With r²SCAN-L, we obtain for GeSn2C3 (P3m1) a formation energy of 0.63 eV atom⁻¹.
Calculations on BiCd2MgClI2 (Pm) with DFT-r2SCAN yield a formation energy of -0.79 eV atom⁻¹.
With DFT (LDA), we obtain for Cu2TlKBr4 (I222) a formation energy of -0.97 eV atom⁻¹.
With PET-OMAD-S (machine-learned potential), we obtain for V2Cu3Zn (P4/mmm) a formation energy of 0.03 eV atom⁻¹.
Calculations on GaNiAu2 (P4/mmm) with DFT-PBEsol yield a formation energy of -0.13 eV atom⁻¹.
With DFT-HSE06, we obtain for PtMnBr6 (R-3) (remark: not the ground state) a formation energy of -0.67 eV atom⁻¹.
With r²SCAN+SOC, we obtain for VTaTi2C4 (R-3m) a formation energy of -0.88 eV atom⁻¹.
Calculations on Ag2PbZrS2Se2 (C2) with WC (remark: doubtful: it includes the strain energy of another functional's geometry) yield a formation energy of -0.58 eV atom⁻¹.
Calculations on In2Sb2SeSTe4 (Cm) with PET-MAD-S 1.6+D3(BJ) (machine-learned potential) yield a formation energy of -0.39 eV atom⁻¹.
With PET-MAD-S 1.6 (machine-learned potential), we obtain for Mo3NbTaHf (Cmm2) a formation energy of -0.02 eV atom⁻¹.
Calculations on Au2CaP (Cm) with DFT-r2SCAN yield a formation energy of -0.68 eV atom⁻¹.
With DFT-r2SCAN, we obtain for NaYS2 (R3m) a formation energy of -2.12 eV atom⁻¹.
With DFT-HSE06, we obtain for Zn2Be3Se2Te3 (R3m) a formation energy of -0.62 eV atom⁻¹.
With DFT-r2SCAN, we obtain for ZnMgSi (F-43m) a formation energy of 0.00 eV atom⁻¹.
Calculations on In3AgAs2Se2 (P-4m2) with DFT (LDA) yield a formation energy of -0.27 eV atom⁻¹.
Calculations on GaPd2ZnSr (I-4m2) with rVV10 yield a formation energy of -0.61 eV atom⁻¹.